amorphous Si3N4 with 4.3 NH2 and 4.3 NH per nm², reaction [C4H7O2]* + MoO2Cl2 → Cl* + [C4H7O2]MoO2Cl at a full inhibitor layer of butanoic acid (bound by nPrCOOH + NH2* → C4H7O2* + NH3; 4.3 per nm²), less one molecule per cell,, 1.16 nm² cell
functional: optB88-vdW//r²SCAN+rVV10
remark: not checked against measurements; an unconfirmed saddle; its edge-sharing tetrahedra may be unusually reactive; one patch of a glass that a learned potential made; the slab has a lower form
apparent barrier (transition state vs. separated reactants): 0.78 eV
surface reaction barrier starting from the adsorbed state: 1.66 eV

bare, unpassivated amorphous InGaZnO4, surface Ga atom (bonded to 4 O; 1.2 Å below the surface's top heavy atom; one of 4 alike)
functional: HSE06 ΔSCF on r²SCAN+rVV10 geometries
remark: its lab check passed, but had no case like this; one small patch, and a learned potential made the glass
gallium 2p3/2 core-electron binding energy shift (ΔCEBE) from the same level in the substrate: 0.15 eV

Cu2O(100) with 5.6 bridging OH per nm² (a model of copper's native oxide), carrying the product of O-H* + RuO4 → O-RuO3(OH)*, reaction RuO3(OH)* + H2 → RuHO2(OH)2*, A = 1.43 nm² per cell
functional: r²SCAN+rVV10
remark: not checked against measurements; a spin crossing wasn't calculated; the precursor's own reaction is doubtful
surface reaction barrier starting from the adsorbed state: 1.45 eV
apparent barrier (transition state vs. separated reactants): 1.35 eV

bare GaAs(110), Cl atom (bonded to Ga of the surface) of reacted HCl (split into Cl (on Ga) and H (on As)), coverage 0.74 per nm²
functional: HSE06 ΔSCF on r²SCAN+rVV10 geometries
remark: not checked against measurements; other products may be lower
Cl 2p3/2 core-level shift with respect to H-bound Cl in gaseous HCl: -4.80 eV

LaCuAl3 [I4mm], r2SCAN structure
functional: PBEsol + Boltzmann transport with a constant mean free path
remark: the same calculation in r2SCAN missed its lab check
ordinary Hall effect (OHE) coefficient in a weak a-axis magnetic field at 295 K (negative for electrons): 4.19 ×10⁻¹⁰ m³/C
low-field ordinary R_H (295 K, H ∥ c): 4.43 ×10⁻¹⁰ m³/C
295 K ordinary Hall coeff. (low field, avg. over directions, − for electrons, + for holes): 4.27 ×10⁻¹⁰ m³/C

CoSi2 [Fm-3m], CaF2-type, [111] compression, all other stresses relaxed to zero
functional: DFT (r2SCAN)
true stress in compression at 0.8% strain: 2.17 GPa
true stress in compression at 2% strain: 5.61 GPa
true stress in compression at 4% strain: 11.9 GPa
true stress in compression at 6% strain: 18.8 GPa

rutile TiO2 with 1 Al for Ti and 1 interstitial H in 8 formula units, lowest arrangement found, (110) film at -2% biaxial strain, space group P1
functional: DFT (LDA)
remark: not checked against measurements
strain energy relative to the unstrained cell: 42.2 meV per formula unit
average in-plane stress (tensile positive): -11.7 GPa

the gas-phase dissociative ionization e⁻ + Nb(NH2)4 → Nb(NH2)3⁺ + NH2 + 2 e⁻
functional: ωB97M-V//ωB97X-D3(BJ)
remark: not checked against measurements
thermodynamic threshold energy at 0 K: 9.76 eV